formula	system	method	remark	result
the gas-phase abstraction SiF4 + CH3 → SiF3 + CH3F	-	CCSD(T)//ωB97X-D3(BJ)	-	enthalpy change from reactants to products at 298 K 233.8 kJ/mol
gas-phase reaction BiH2(NHtBu) → BiH + tBuNH2	-	ωB97M-V//PBE0-D3(BJ)	not checked against measurements; spin-orbit coupling is treated only roughly	reaction enthalpy change, ΔH_rxn (298 K) -27.4 kJ/mol; free energy change ΔG for the reaction at 298 K, 1 bar -69 kJ/mol; free energy change ΔG for the reaction at 500 K, 1 bar -97 kJ/mol; free energy change ΔG for the reaction at 700 K, 1 bar -124 kJ/mol
gas-phase reaction Al(CH3)F2 → AlF2 + CH3	-	PBE0-D3(BJ)	not checked against measurements	molar enthalpy of reaction at 298 K 343.7 kJ/mol; entropy of reaction at 298 K and 1 bar 145 J/(mol K)
gas-phase reaction ZrCl3(NHEt) → ZrCl3(NH2) + C2H4	-	PBE0-D3(BJ)	not checked against measurements	reaction enthalpy change, ΔH_rxn (298 K) 90.4 kJ/mol; entropy of reaction at 298 K and 1 bar 169 J/(mol K)
gas-phase reaction Sb(OEt)3 → SbH(OEt)2 + MeCHO	-	PBE0-D3(BJ)	not checked against measurements	reaction enthalpy change, ΔH_rxn (298 K) 119.5 kJ/mol; entropy of reaction at 298 K and 1 bar 171 J/(mol K)
the gas-phase silylation SnCl4 + SiH4 → Sn(SiH3)Cl3 + HCl	-	PW6B95-D3(BJ)//ωB97X-D3(BJ)	not checked against measurements	enthalpy change from reactants to products at 298 K 29.3 kJ/mol
gas-phase reaction Ga(vinyl)3 → GaH(vinyl)2 + C2H2	-	r2SCAN-D4//PBE0-D3(BJ)	not checked against measurements	reaction enthalpy change, ΔH_rxn (298 K) 178.3 kJ/mol
gas-phase ligand exchange Pt(acac)2 + Al(CH3)3 → Pt(acac)(CH3) + Al(acac)(CH3)2	acac: acetylacetonate	ωB97M-V//ωB97X-D3(BJ)	not checked against measurements	enthalpy change from reactants to products at 298 K -52.9 kJ/mol; Gibbs free energy change for the reaction at 100 °C and 1 bar -64.5 kJ/mol; Gibbs free energy change for the reaction at 200 °C and 1 bar -68.2 kJ/mol; Gibbs free energy change for the reaction at 300 °C and 1 bar -72.1 kJ/mol; Gibbs free energy change for the reaction at 400 °C and 1 bar -76.0 kJ/mol
gas-phase reaction Ru(C6H6)(chd) → Ru(chd) + C6H6	chd: 1,3-cyclohexadiene	r2SCAN+rVV10//PBE0-D3(BJ)	not checked against measurements	molar enthalpy of reaction at 298 K 317.9 kJ/mol
gas-phase reaction MoCp2H2 + NH3 → MoCp2H(NH2) + H2	-	ωB97M-V//PBE0-D3(BJ)	not checked against measurements	reaction enthalpy change, ΔH_rxn (298 K) 78.1 kJ/mol; free energy change ΔG for the reaction at 298 K, 1 bar 85 kJ/mol; free energy change ΔG for the reaction at 500 K, 1 bar 88 kJ/mol; free energy change ΔG for the reaction at 700 K, 1 bar 90 kJ/mol
the gas-phase ligand exchange TiF4 + SiH(CH3)3 → TiHF3 + SiF(CH3)3	-	PBE0-D3(BJ)//ωB97X-D3(BJ)	not checked against measurements	enthalpy change from reactants to products at 298 K 47.6 kJ/mol
gas-phase reaction RhH(CO)4 → Rh(CO)4 + H	-	r2SCAN+rVV10//PBE0-D3(BJ)	not checked against measurements	molar enthalpy of reaction at 298 K 275.6 kJ/mol
gas-phase silylation reaction SnCl4 + Si2H6 → Sn(SiH3)Cl3 + SiH3Cl	-	PBE0-D3(BJ)//ωB97X-D3(BJ)	not checked against measurements	enthalpy change from reactants to products at 298 K -55.0 kJ/mol
SiCl4 + SiH3 → SiCl3 + SiH3Cl (abstraction, gas phase)	-	ωB97M-V//ωB97X-D3(BJ)	-	enthalpy change from reactants to products at 298 K 2.6 kJ/mol; Gibbs free energy change for the reaction at 100 °C and 1 bar -5.8 kJ/mol; Gibbs free energy change for the reaction at 200 °C and 1 bar -7.8 kJ/mol; Gibbs free energy change for the reaction at 300 °C and 1 bar -9.8 kJ/mol; Gibbs free energy change for the reaction at 400 °C and 1 bar -11.8 kJ/mol
gas-phase reaction CH3CH(CH3)NHCCH → CH3CHCH2 + CHCNH2	-	RPBE//PBE0-D3(BJ)	not checked against measurements	molar enthalpy of reaction at 298 K 45.5 kJ/mol
gas-phase reaction Al(CH3CH(CH2)CH3)2(N(CH3)2) → Al(CH3CH(CH2)CH3)(N(CH3)2) + CH3CH(CH2)CH3	-	PBE0-D3(BJ)	not checked against measurements	molar enthalpy of reaction at 298 K 314.2 kJ/mol; entropy of reaction at 298 K and 1 bar 201 J/(mol K)